Computed values

[ωB97M-V//r²SCAN+rVV10] SF6 on an amorphous SiO2 surface with an Si-CH3 density of 4.1 nm⁻², coverage 0.69 per nm², intact (remark: not checked against measurements; one small patch, and a learned potential made the glass): binding energy to the surface (negative if bound) = -0.39 eV
[HSE06-D3//r²SCAN+rVV10] adsorbed SiF4 on amorphous HfO2 at an OH coverage of 6.7 groups per nm², coverage 0.84 per nm², intact (remark: not checked against measurements; one small patch, and a learned potential made the glass): binding energy to the surface (negative if bound) = -1.54 eV
[r²SCAN+rVV10] adsorbed HfI4 on amorphous Al2O3 at an OH coverage of 7.2 groups per nm², coverage 0.90 per nm², intact (remark: not checked against measurements; one small patch, and a learned potential made the glass; the surface is metastable, as it has a lower form; a bond of the surface opens): binding energy to the surface (negative if bound) = -2.28 eV
[HSE06-D3//r²SCAN+rVV10] BuSH adsorbed on Si(111), with one H on each top Si atom, coverage 0.87 per nm², intact (remark: not checked against measurements): binding energy to the surface (negative if bound) = -0.45 eV
[optB88-vdW//rev-vdW-DF2] AlH3(N(CH3)3) adsorbed on Al/Ni-terminated NiAl(110) precovered with 1.2 acac per nm², 1.64 nm² cell, acac: acetylacetonate (remark: the same calculation in rev-vdW-DF2 missed its lab check on clean surfaces): ΔE_ads (negative for stable adsorption) = -1.85 eV
[vdW-DF2] SiHMe3 adsorbed on Ru(0001), with a full layer of H in fcc hollows, coverage 0.99 per nm², intact (remark: not checked against measurements): binding energy to the surface (negative if bound) = -0.32 eV
[optB88-vdW//rev-vdW-DF2] Mo(PhEt)2 adsorbed on Mo(110) precovered with 0.6 PhEt per nm², 1.75 nm² cell, PhEt: ethylbenzene (remark: the same calculation in rev-vdW-DF2 missed its lab check on clean surfaces): ΔE_ads (negative for stable adsorption) = -1.86 eV, ΔE_ads relative to the clean surface (positive = weaker adsorption) = 0.24 eV
[r²SCAN+rVV10] hexafluoroacetylacetone (enol) adsorbed on amorphous Si3N4 with 4.3 NH2 and 4.3 NH per nm², coverage 0.86 per nm², intact (remark: not checked against measurements; one small patch, and a learned potential made the glass; the surface is metastable, as it has a lower form; at best metastable, as a reacted form is lower in r2SCAN+rVV10): binding energy to the surface (negative if bound) = -0.80 eV